Formula	Space group	Theory	Remark	Result
Ga4NSbPAs	#82	WC	doubtful: it includes the strain energy of another functional's geometry	energy of mixing from Ga4NP2As and Ga4NSb2As in the I-42m structure 9.904 meV/atom
Mg3CdSe4	#215	PBEsol	-	shear modulus (Hill average) 15.06 GPa; Young's modulus (Hill average) 40.98 GPa; highest zone-centre vibration of the computed cell 298.0 cm⁻¹; energy of mixing from MgSe and CdSe in the F-43m structure 1.026 meV/atom; Poisson's ratio (Hill average) 0.360; longitudinal speed of sound in a polycrystal 4.204 km/s
AlCo2Ni	#123	LDA	-	net magnetic moment 0.67 μB/atom
HfTaGe	#129	mBEEF	-	computed band gap 0.00 eV